1. Pb$_{5}$S$_{3}$Se$_{2}$ in #12: DFT-LDA (remark: doubtful: it includes the strain energy of another functional's geometry) enthalpy of formation -0.6 eV atom⁻¹
2. Fe$_{2}$CuAl$_{3}$, (110)-cut slab, about 8 Å thick, with Ag for the outermost Cu: DFT (PBEsol) nearest-neighbor distance averaged over all atoms 2.452 angstrom, geometric thickness (center to center of the outermost atoms) 7.173 angstrom, substituent–host nearest-neighbor distance in the film 2.602 angstrom
3. Cu2InAlTe4 in I-42m: r2SCAN meta-GGA mean atomic volume 29 Å³ per atom
4. AgIn$_{5}$ in #65, (010) facet, 13.1 Å film: r2SCAN-L (remark: doubtful) electronic density of states near the Fermi level (within about 0.2 eV) 0.409 states/eV per atom